Ba$_{2}$AgAl$_{2}$O$_{6}$ (space group C2/m) by DFT (PBEsol) => calculated band gap 0.00 eV
C$_{5}$H$_{8}$Te$_{3}$ (space group C2/c), external pressure of 6 GPa by evGW0@r²SCAN => calculated band gap 0.98 eV